r2SCAN meta-GGA predicts that a (010)-cut slab of TiNb$_3$Ga$_2$ (slab thickness of about 13 Å, indexed in the ordered cell, Ga atoms nearest the surface replaced with Zn) has a DOS near E$_F$ (about ±0.2 eV) of 0.757 states/eV per atom.

PBEsol+SOC gives SmPt2Ge2 in P4/nmm a DOS near E$_F$ (about ±0.2 eV) of 2.032 states/eV per atom, a highest spin magnetic moment among all atomic sites of 5.342 Bohr magnetons and a maximum absolute m$_{orb}$ over all atomic sites of 2.002 Bohr magnetons.

r2SCAN+D3(BJ) predicts that the (100) tetragonal CaRh$_2$GaSi surface in I4mm (slab thickness = 8.2 Å) has a DOS near E$_F$ (about ±0.2 eV) of 0.531 states/eV per atom.

HSE06 hybrid DFT predicts that the (11$\bar{2}$0) rhombohedral Ti$_6$GaN surface in R$\bar{3}$ (slab thickness = 3.8 Å) has a DOS near E$_F$ (about ±0.2 eV) of 0.695 states/eV per atom.